Q: What does r²SCAN give for an O atom (bonded to 1 In, 1 Ga and 2 Zn; 3.04 Å from the defect) at an O vacancy (charge +2; the missing O was bonded to 2 In, 1 Ga and 1 Zn; nearest metals In at 2.4 Å, In at 2.5 Å, Zn at 2.5 Å, Ga at 2.9 Å and Ga at 3.4 Å) in non-crystalline InGaZnO4 formed by cooling at 3 kelvin per picosecond (remark: such values missed their lab check; a learned potential made the glass)?
A: The ¹⁷O quadrupole coupling C_Q (eQV_zz/h) is 4.06 MHz and the EFG tensor asymmetry is 0.33.

Q: What does r²SCAN give for an O atom (bonded to 3 In and 1 Ga; 2.70 Å from the defect) at interstitial H (charge -1; as a hydroxyl; nearest metals In at 2.6 Å, Ga at 2.8 Å, Ga at 2.8 Å, In at 2.9 Å and Ga at 3.0 Å) in amorphous In-Ga oxide (In:Ga = 3:1) (remark: such values missed their lab check; a learned potential made the glass; it may ionize in a larger cell; metals trap two of the electrons, and in HSE06 such forms are almost never as stable as charge +1; the sign means little, as η is near 1)?
A: The ¹⁷O quadrupole coupling C_Q (eQV_zz/h) is 2.76 MHz and the EFG tensor asymmetry is 0.93.

Q: What does HSE06 on r2SCAN geometries give for an O atom (bonded to 3 In and 1 Ga; 3.32 Å from the defect) at an O vacancy (charge 0; the missing O was bonded to 2 In and 1 Ga; nearest metals In at 1.8 Å, In at 2.3 Å, Ga at 2.6 Å, Ga at 3.0 Å and Ga at 3.3 Å) in amorphous indium gallium zinc oxide with an atomic ratio of In:Ga:Zn = 3:2:1 (remark: such values missed their lab check; a learned potential made the glass; it may ionize in a larger cell)?
A: The ¹⁷O quadrupole coupling C_Q (eQV_zz/h) is -3.52 MHz.

Task: estimate the LAK on r2SCAN geometries result for an O atom (bonded to 3 In; 2.36 Å from the defect) at interstitial H (charge -1; as a hydroxyl; nearest metals Zn at 2.4 Å, In at 2.6 Å, In at 2.8 Å, In at 2.9 Å and In at 3.1 Å) in amorphous indium gallium zinc oxide with an atomic ratio of In:Ga:Zn = 5:1:6 (remark: such values missed their lab check; a learned potential made the glass; metals trap two of the electrons, and in HSE06 such forms are almost never as stable as charge +1; includes a lasting rearrangement of the glass).
Answer: ¹⁷O quadrupole coupling C_Q (eQV_zz/h) 2.46 MHz

Task: estimate the HSE06 on r2SCAN geometries result for an O atom (bonded to 1 In and 2 Ga at 1.83 to 2.12 Å) in amorphous indium gallium zinc oxide with an atomic ratio of In:Ga:Zn = 2:2:1 (no defects, quench #7) (remark: such values missed their lab check; a learned potential made the glass).
Answer: ¹⁷O quadrupole coupling C_Q (eQV_zz/h) 4.74 MHz

Task: estimate the r²SCAN result for an O atom (bonded to 3 In; 2.93 Å from the defect) at an O vacancy holding one H (charge +1; as H on metal; the missing O was bonded to 4 In; nearest metals In at 2.2 Å, In at 2.2 Å, In at 2.4 Å, In at 2.6 Å and In at 3.6 Å) in am-In2O3 (remark: such values missed their lab check; a learned potential made the glass; includes a lasting rearrangement of the glass).
Answer: ¹⁷O quadrupole coupling C_Q (eQV_zz/h) 4.19 MHz and EFG tensor asymmetry 0.39

Task: estimate the LAK on r2SCAN geometries result for an O atom (bonded to 3 In; 2.69 Å from the defect) at an O vacancy (charge 0; the missing O was bonded to 3 In; nearest metals In at 1.4 Å, In at 2.1 Å, In at 2.2 Å, In at 3.2 Å and In at 3.6 Å) in amorphous indium gallium zinc oxide with an atomic ratio of In:Ga:Zn = 10:1:1 (remark: such values missed their lab check; a learned potential made the glass).
Answer: ¹⁷O quadrupole coupling C_Q (eQV_zz/h) 4.21 MHz

Q: What does LAK on r2SCAN geometries give for an O atom (bonded to 2 In and 2 Zn; to 1 In and 2 Zn without the defect; 2.61 Å from the defect) at an O vacancy holding one H (charge +1; as H on metal; the missing O was bonded to 3 In and 1 Zn; nearest metals Zn at 1.6 Å, In at 2.1 Å, In at 2.6 Å, Zn at 3.0 Å and In at 3.0 Å) in amorphous In-Ga-Zn oxide (In:Ga:Zn = 5:1:3) (remark: such values missed their lab check; a learned potential made the glass)?
A: The ¹⁷O quadrupole coupling C_Q (eQV_zz/h) is -2.07 MHz.